Calculated properties

Within DFT-r2SCAN, ordered Sn0.25Si0.75O2 [P2/m, no. 10] (uniaxial [001] strain of +1.5%, laterally clamped) is found to have a hole mass (harmonic mean over directions) of 1.381 m_e, an energy relative to the unstrained cell of 2.230 meV/atom and a uniaxial stress, positive in tension of 6.034 GPa.